Simulation summary

## In2SeS2 in P-3m1, no. 164, Se vacancy defect
DD-RSH-CAM results
remark: further charges may be stable; By its imaginary polar vibration the perfect crystal would distort at 0 K, and these numbers are for the undistorted form
(2+/+) CTL above the VBM: 1.30 eV
(2+/+) CTL below the CBM: 0.00 eV
(+/0) CTL above the VBM: 1.30 eV
(+/0) CTL below the CBM: 0.00 eV